Simulation summary

Compound & Case & Theory & Remark & Solution energy (taking up rutile SnO2 and giving off monoclinic ZrO2) [eV per Sn] & Change on doping in the vacuum-level step (face near the dopants minus far face) [eV] \\
\hline
Pca2_1 ZrO2 (100) slab in vacuum (6 cation layers) & polar axis c, 1×2 cell, bare, doped with 1 Sn for Zr per 51 Å² cell, dopants in the outermost cation layer & LDA on r2SCAN+rVV10 geometries & not checked against measurements; the doped film is only metastable & -0.074 & -0.10 \\